First-principles data

DFT (r2SCAN) predicts that KHg2Cl5 (space group Immm) (remark: doubtful) has an average distance from each atom to its closest neighbor of 2.721 Å, a lattice parameter along the a axis of 4.387 Å and a lattice parameter c of 13.29 Å.
DFT (r2SCAN) predicts that Al7N3P3As (space group No. 44) (lattice fixed to that of Ga7N3P3As) has an average distance from each atom to its closest neighbor of 2.161 Å and a mean radius of the first coordination shell around the aluminum site of 2.197 Å.
DFT (r2SCAN) gives CdGeBi2 (space group No. 122) (lattice fixed to that of HgGeBi2) an average distance from each atom to its closest neighbor of 2.803 Å and a mean distance between the cadmium site and the 4 closest atoms of 2.908 Å.
DFT (r2SCAN) predicts that TiAgSi2 (space group No. 129) (lattice fixed to that of HfAgSi2) has an average distance from each atom to its closest neighbor of 2.704 Å and a mean distance between the titanium site and the 8 closest atoms of 2.749 Å.
HSE06+D3 gives t-Se (strained +4.5% in shear between [11-20] and [0001]) an average distance from each atom to its closest neighbor of 2.348 Å, a smallest first-neighbour distance of selenium of 2.348 Å and a largest Se–ligand distance in the first coordination shell of 2.350 Å.
DFT (r2SCAN) predicts that MnBi2O6 (space group No. 162) (remark: doubtful: the cell's symmetry or starting geometry may have kept it from a lower structure) has an average distance from each atom to its closest neighbor of 2.015 Å and a mean distance between the manganese site and the 6 closest atoms of 1.952 Å.
DFT (r2SCAN) predicts that SrTi3O7 (space group No. 11) (under uniaxial strain of +2% in the [100] direction, other dimensions fixed) has an average distance from each atom to its closest neighbor of 1.910 Å, a smallest first-neighbour distance of oxygen of 1.771 Å and a largest O–ligand distance in the first coordination shell of 2.423 Å.
DFT (r2SCAN) gives CuAsTe (space group Pbcn) (on the lattice of CuAsSe) an average distance from each atom to its closest neighbor of 2.322 Å and a mean distance between the tellurium site and the 4 closest atoms of 2.469 Å.